Computed values

| crystal | case | method | result |
|---|---|---|---|
| third intermediate in the aqueous cleavage of the Ge-Sn bond of GeF3-SnH3 (a cluster model of GeSn) by F⁻ | 3 further explicit waters, etchant at 1 mol/L, associative path; at this point: with the bond broken and a new group on the center | B3LYP-D4/C-PCM | length of the Ge–Sn bond to the leaving group 5.363 angstrom; interatomic distance between Ge and O in the new bond 1.831 angstrom; ∠(new bond, bond to LG) 52 degrees |
| SiBr4 adsorbed on the (10-12) facet of NbSi2 with Si as the terminating layer | - | rev-vdW-DF2 | vibrational zero-point energy change accompanying adsorption 0.02 eV; q_ads (Bader) -0.04 e; change in work function due to adsorption of one adsorbate per 1.53 nm² -0.13 eV; maximum harmonic vibrational wavenumber of the adsorbate 473 1/cm |